Within r²SCAN, cubic In3MgO [Pm-3m, #221] (on the lattice of MgY3O) (remark: without LO-TO splitting) is found to have a top zone-centre optical mode of 126 cm-1.